First-principles data

HSE06 predicts that cubic ZrRhAs [F$\bar{4}$3m] has a G$_{H}$ of 68.02 GPa, a polycrystalline Young's modulus (Hill) of 179.7 GPa, an elastic stiffness constant C$_{11}$ of 237.0 GPa, an elastic stiffness constant C$_{12}$ of 131.9 GPa, an elastic stiffness constant C$_{44}$ of 80.83 GPa and a Voigt-Reuss-Hill Poisson ratio ν$_{VRH}$ of 0.321.
SevenNet-0 (machine-learned potential) predicts that tetragonal ZrRh$_{5}$Al$_{4}$ [P4/mmm] has a G$_{H}$ of 46.75 GPa, a polycrystalline Young's modulus (Hill) of 130.0 GPa, an elastic stiffness constant C$_{11}$ of 256.8 GPa, an elastic stiffness constant C$_{12}$ of 174.4 GPa, an elastic stiffness constant C$_{13}$ of 167.8 GPa and an elastic stiffness constant C$_{33}$ of 243.1 GPa.
MACE-MPA-0 (machine-learned potential) predicts that Cs2AlGaC4O12 [P-1] has a G$_{H}$ of 25.00 GPa, a polycrystalline Young's modulus (Hill) of 64.78 GPa, a maximum phonon frequency at Γ (simulation cell) of 1513 cm^-1, a ΔE$_{mix}$ vs. R$\bar{3}$ CsAlC$_{2}$O$_{6}$ and R$\bar{3}$ CsGaC$_{2}$O$_{6}$ of 0.443 meV atom⁻¹, a Voigt-Reuss-Hill Poisson ratio ν$_{VRH}$ of 0.296 and a longitudinal wave speed c$_{L}$ in a polycrystal of 4.902 km s⁻¹.
MACE-MPA-0 (machine-learned potential) predicts that rhombohedral SrIrZnSn [R3m] has a G$_{H}$ of 23.38 GPa, a polycrystalline Young's modulus (Hill) of 61.68 GPa, an elastic stiffness constant C$_{11}$ of 97.79 GPa, an elastic stiffness constant C$_{12}$ of 48.01 GPa, an elastic stiffness constant C$_{13}$ of 35.03 GPa and an elastic stiffness constant C$_{33}$ of 83.70 GPa.
MACE-MPA-0 (machine-learned potential) gives tetragonal Zr$_{4}$TiZn [P4/mmm] (remark: doubtful: it relaxed to a cell whose proportions differ from the given one's by over 8%) a G$_{H}$ of 29.07 GPa, a polycrystalline Young's modulus (Hill) of 79.16 GPa, an elastic stiffness constant C$_{11}$ of 123.2 GPa, an elastic stiffness constant C$_{12}$ of 67.03 GPa, an elastic stiffness constant C$_{13}$ of 92.62 GPa and an elastic stiffness constant C$_{33}$ of 113.0 GPa.
MACE-MPA-0 (machine-learned potential) gives In2SnSiO6 [P31m] a G$_{H}$ of 30.16 GPa, a polycrystalline Young's modulus (Hill) of 78.48 GPa, a maximum phonon frequency at Γ (simulation cell) of 864.6 cm^-1, a ΔE$_{mix}$ vs. P$\bar{3}$1m InSiO$_{3}$ and P$\bar{3}$1m InSnO$_{3}$ of -29.93 meV atom⁻¹, a Voigt-Reuss-Hill Poisson ratio ν$_{VRH}$ of 0.301 and a longitudinal wave speed c$_{L}$ in a polycrystal of 4.706 km s⁻¹.
HSE06 gives CsRb2Au3SbAs [R3m] a G$_{H}$ of 7.47 GPa, a polycrystalline Young's modulus (Hill) of 19.65 GPa, a ΔE$_{mix}$ vs. R$\bar{3}$m CsRb$_{2}$Au$_{3}$As$_{2}$ and R$\bar{3}$m CsRb$_{2}$Au$_{3}$Sb$_{2}$ of 1.734 meV atom⁻¹, a Voigt-Reuss-Hill Poisson ratio ν$_{VRH}$ of 0.316, a longitudinal wave speed c$_{L}$ in a polycrystal of 2.037 km s⁻¹ and a speed of sound (shear waves, polycrystal) of 1.056 km s⁻¹.
PET-OMAD-S (machine-learned potential) predicts that tetragonal Pd$_{5}$PtPb$_{14}$ [I4mm] has a G$_{H}$ of 12.40 GPa, a polycrystalline Young's modulus (Hill) of 34.98 GPa, a maximum phonon frequency at Γ (simulation cell) of 126.2 cm^-1, a Voigt-Reuss-Hill Poisson ratio ν$_{VRH}$ of 0.411, a longitudinal wave speed c$_{L}$ in a polycrystal of 2.592 km s⁻¹ and a speed of sound (shear waves, polycrystal) of 1.007 km s⁻¹.
PET-OMat-S (machine-learned potential) predicts that orthorhombic NbSiC$_{2}$ [Pmn2$_{1}$] has a G$_{H}$ of 68.50 GPa, a polycrystalline Young's modulus (Hill) of 183.5 GPa, a Voigt-Reuss-Hill Poisson ratio ν$_{VRH}$ of 0.340, a longitudinal wave speed c$_{L}$ in a polycrystal of 7.597 km s⁻¹, a speed of sound (shear waves, polycrystal) of 3.745 km s⁻¹ and a Debye temperature Θ$_{D}$ from the average sound velocity of 541.9 K.
PET-OMat-S (machine-learned potential) predicts that tetragonal Ni$_{12}$Sn$_{3}$Sb [P4/mmm] has a G$_{H}$ of 73.95 GPa, a polycrystalline Young's modulus (Hill) of 192.9 GPa, an elastic stiffness constant C$_{11}$ of 239.2 GPa, an elastic stiffness constant C$_{12}$ of 127.0 GPa, an elastic stiffness constant C$_{13}$ of 127.0 GPa and an elastic stiffness constant C$_{33}$ of 238.5 GPa.
GGA-PBEsol gives cubic Be$_{3}$Mn$_{4}$Si$_{3}$O$_{12}$Se [P$\bar{4}$3n] (remark: not the ground state) a G$_{H}$ of 42.60 GPa, a polycrystalline Young's modulus (Hill) of 114.5 GPa, an elastic stiffness constant C$_{11}$ of 166.9 GPa, an elastic stiffness constant C$_{12}$ of 99.44 GPa, an elastic stiffness constant C$_{44}$ of 49.79 GPa and a maximum atom-resolved spin moment of 4.139 μ_B.
SevenNet-l3i5 (machine-learned potential) gives orthorhombic Ti$_{8}$SiGeC$_{4}$S$_{2}$ [Imm2] a G$_{H}$ of 89.41 GPa, a polycrystalline Young's modulus (Hill) of 224.9 GPa, a maximum phonon frequency at Γ (simulation cell) of 661.5 cm^-1, a ΔE$_{mix}$ vs. P$\bar{6}$m2 Ti$_{4}$SiC$_{2}$S and P$\bar{6}$m2 Ti$_{4}$GeC$_{2}$S of -1.958 meV atom⁻¹, a Voigt-Reuss-Hill Poisson ratio ν$_{VRH}$ of 0.258 and a longitudinal wave speed c$_{L}$ in a polycrystal of 7.523 km s⁻¹.
MACE-MPA-0 (machine-learned potential) predicts that monoclinic SnSi$_{5}$Ge$_{8}$ [Cm] has a G$_{H}$ of 37.59 GPa, a polycrystalline Young's modulus (Hill) of 96.09 GPa, a maximum phonon frequency at Γ (simulation cell) of 331.3 cm^-1, a ΔE$_{mix}$ vs. C2/m Sn$_{3}$Ge$_{4}$ and C2/m Si$_{3}$Ge$_{4}$ of 16.13 meV atom⁻¹, a Voigt-Reuss-Hill Poisson ratio ν$_{VRH}$ of 0.278 and an empirically estimated Vickers hardness of 5.676 GPa.
EAM (force field) gives monoclinic Mo$_{4}$Pd$_{7}$Pt [C2] a G$_{H}$ of 24.87 GPa, a polycrystalline Young's modulus (Hill) of 70.57 GPa, a maximum phonon frequency at Γ (simulation cell) of 200.8 cm^-1, a ΔE$_{mix}$ vs. Immm MoPt$_{2}$ and Immm MoPd$_{2}$ of 7.888 meV atom⁻¹, a Voigt-Reuss-Hill Poisson ratio ν$_{VRH}$ of 0.419 and a longitudinal wave speed c$_{L}$ in a polycrystal of 3.903 km s⁻¹.
PET-OMat-S (machine-learned potential) predicts that tetragonal Nb$_{5}$Mo$_{4}$Co [P4/mmm] has a G$_{H}$ of 58.24 GPa, a polycrystalline Young's modulus (Hill) of 159.6 GPa, an elastic stiffness constant C$_{11}$ of 321.7 GPa, an elastic stiffness constant C$_{12}$ of 149.6 GPa, an elastic stiffness constant C$_{13}$ of 140.8 GPa and an elastic stiffness constant C$_{33}$ of 333.8 GPa.
CHGNet 0.3.0 (machine-learned potential) gives rhombohedral Na$_{2}$LiMoO$_{3}$F$_{3}$ [R3] a G$_{H}$ of 16.03 GPa, a polycrystalline Young's modulus (Hill) of 42.41 GPa, an elastic stiffness constant C$_{11}$ of 67.34 GPa, an elastic stiffness constant C$_{12}$ of 30.90 GPa, an elastic stiffness constant C$_{13}$ of 25.64 GPa and an elastic stiffness constant C$_{33}$ of 61.97 GPa.
MACE-MPA-0 (machine-learned potential) predicts that orthorhombic Ir$_{6}$CoGa$_{5}$ [Immm] has a G$_{H}$ of 51.69 GPa, a polycrystalline Young's modulus (Hill) of 144.8 GPa, a Voigt-Reuss-Hill Poisson ratio ν$_{VRH}$ of 0.401, a longitudinal wave speed c$_{L}$ in a polycrystal of 4.491 km s⁻¹, a speed of sound (shear waves, polycrystal) of 1.828 km s⁻¹ and a Debye temperature Θ$_{D}$ from the average sound velocity of 255.8 K.
SevenNet-0 (machine-learned potential) predicts that orthorhombic Zn$_{2}$HfO$_{4}$ [Pbam] has a G$_{H}$ of 57.74 GPa, a polycrystalline Young's modulus (Hill) of 153.5 GPa, a Voigt-Reuss-Hill Poisson ratio ν$_{VRH}$ of 0.329, a longitudinal wave speed c$_{L}$ in a polycrystal of 5.561 km s⁻¹, a speed of sound (shear waves, polycrystal) of 2.808 km s⁻¹ and a Debye temperature Θ$_{D}$ from the average sound velocity of 408.4 K.
PET-OMat-S (machine-learned potential) predicts that Pb5SnTe6 [C2/m] has a G$_{H}$ of 18.23 GPa, a polycrystalline Young's modulus (Hill) of 46.97 GPa, a Voigt-Reuss-Hill Poisson ratio ν$_{VRH}$ of 0.289, a longitudinal wave speed c$_{L}$ in a polycrystal of 2.844 km s⁻¹, a speed of sound (shear waves, polycrystal) of 1.551 km s⁻¹ and a Debye temperature Θ$_{D}$ from the average sound velocity of 157.3 K.
PET-OMAD-S (machine-learned potential) predicts that monoclinic InAlSe$_{2}$ [Cc] has a G$_{H}$ of 14.50 GPa, a polycrystalline Young's modulus (Hill) of 36.24 GPa, a Voigt-Reuss-Hill Poisson ratio ν$_{VRH}$ of 0.250, a longitudinal wave speed c$_{L}$ in a polycrystal of 2.996 km s⁻¹, a speed of sound (shear waves, polycrystal) of 1.730 km s⁻¹ and a Debye temperature Θ$_{D}$ from the average sound velocity of 193.8 K.
MACE-MPA-0 (machine-learned potential) predicts that tetragonal MnCu$_{4}$S$_{5}$ [I$\bar{4}$] has a G$_{H}$ of 20.55 GPa, a polycrystalline Young's modulus (Hill) of 56.20 GPa, an elastic stiffness constant C$_{11}$ of 92.02 GPa, an elastic stiffness constant C$_{12}$ of 56.47 GPa, an elastic stiffness constant C$_{13}$ of 63.74 GPa and an elastic stiffness constant C$_{33}$ of 84.21 GPa.
r²SCAN predicts that KHfO3 [C2/m] has a G$_{H}$ of 49.63 GPa, a polycrystalline Young's modulus (Hill) of 129.9 GPa, a Voigt-Reuss-Hill Poisson ratio ν$_{VRH}$ of 0.309, a longitudinal wave speed c$_{L}$ in a polycrystal of 5.373 km s⁻¹, a speed of sound (shear waves, polycrystal) of 2.824 km s⁻¹ and a Debye temperature Θ$_{D}$ from the average sound velocity of 388.5 K.
GGA-PBEsol predicts that monoclinic Mg$_{3}$SeTe$_{2}$ [Cc] has a G$_{H}$ of 12.63 GPa, a polycrystalline Young's modulus (Hill) of 34.25 GPa, a Voigt-Reuss-Hill Poisson ratio ν$_{VRH}$ of 0.356, a longitudinal wave speed c$_{L}$ in a polycrystal of 3.925 km s⁻¹ and a speed of sound (shear waves, polycrystal) of 1.857 km s⁻¹.
PET-OMAD-S (machine-learned potential) predicts that monoclinic Sr$_{3}$Mg$_{2}$Zn$_{7}$ [C2/m] has a G$_{H}$ of 18.05 GPa, a polycrystalline Young's modulus (Hill) of 47.23 GPa, a Voigt-Reuss-Hill Poisson ratio ν$_{VRH}$ of 0.308, a longitudinal wave speed c$_{L}$ in a polycrystal of 3.595 km s⁻¹, a speed of sound (shear waves, polycrystal) of 1.892 km s⁻¹ and a Debye temperature Θ$_{D}$ from the average sound velocity of 227.9 K.